InNd2Ni2 (Cmmm) by r²SCAN → average volume per atom 22.0 A^3/atom
PPbTlZr2 (P3m1) by r²SCAN+rVV10 → magnetization M 0.00 μ_B/atom
F-Si(CH2)-O-Si(O)-CH3 surface dimer strained by +2% by VASP (PBE, initial state) → O 1s binding energy shift -0.32 eV, Si 2p chemical shift for the left atom 0.63 eV, right-atom Si 2p core level shift 0.43 eV
Al2(CN2)3 (C2/m) by r²SCAN → average volume per atom 10.6 A^3/atom
H3CO–Si–Si–Cl dimer under +2% strain by GGA-PBE → steric and strain contribution to the energy 0.11 eV per dimer, ionization energy 4.53 eV
beta-boron oxide (Cmc2_1), H at an interstitial site (H_i) by r²SCAN → binding energy of an extra hydrogen atom to the host lattice -3.19 eV, partial atomic volume of a single added H atom 4.8 Å^3, change in total magnetic moment of the cell on adding one H atom 1 μB
SnO (tin monoxide) (P2_13) by r²SCAN → E_f -1.25 eV/atom [measured: SnO (romarchite, P4/nmm): formation enthalpy = -285.8 kJ/mol]
HfO2: polar orthorhombic HfO2 with 3 O removed, in charge state +2, structure fbdd38 by r²SCAN → energy referenced to the starting point -0.33 eV
MgO6OsSr (P-31c) by r²SCAN+rVV10 → magnetization M 0.00 μ_B/atom
NiGeSb (R-3m) by r²SCAN → magnetization M 0.00 μ_B/atom
Rh/Pt/Ru(0001) by our DFT code (PBE) → d-band centre position Ed -1.67 eV, lowest energy of exchange with the subsurface layer -0.65 eV, ORR overpotential η_ORR 1.35 V, overpotential for HER 0.52 V, electrode potential for dissolution 0.603 V
PPt2Ra2Si(100) surface (P2_1) by r²SCAN → surface energy γ 0.47 J/m^2
As2Pd6Si(10-10) surface (P-62m) by RPBE → RPBE adsorption energy of H -0.06 eV, RPBE adsorption energy of S -0.65 eV, ΔE_H* − ΔE_S* (RPBE) 0.59 eV
Au2Ca(121) surface (Imma) by GGA-PBE → surface energy γ 0.58 J/m^2
Li2MgO4Zr (P2/c) by r²SCAN+rVV10 → density 4.03 g/cm^3, energy relative to the most stable decomposition products 45 meV per atom, E_coh per atom 5.76 eV/atom
ScPo (scandium polonide) (P6_3/mmc) by r²SCAN+rVV10 → E_f -0.98 eV/atom
CaCl6LaNa (P3) by HSE → computed minimum direct energy gap 6.09 eV
K2NaAlO3 (C2/m) by r²SCAN → average volume per atom 15.5 A^3/atom
Ag2SeO4 (silver selenate) (Fddd) by r²SCAN → E_f -0.54 eV/atom [measured: formation enthalpy = -422.51 kJ/mol, or -0.62557 eV/atom (powder, 298 K, solution calorimetry)]
Ca2ErH3 (P3m1) by r²SCAN (remark: 4f moments left out) → magnetization M 0.00 μ_B/atom
Ba2IrLiP (P6_3/mmc) by GGA-PBE → magnetization M 0.20 μ_B/atom
BaGaIr (P4/nmm) by r²SCAN+rVV10 → average volume per atom 26.1 A^3/atom
AlNaSi (P4/nmm) by r²SCAN → density 2.10 g/cm^3, energy relative to the most stable decomposition products -102 meV per atom, E_coh per atom 3.26 eV/atom, electronic density of states at the Fermi level N(EF) 0.13 per eV per atom
Pd3Th (Pm-3m) by r²SCAN → computed VBM–CBM gap 0.00 eV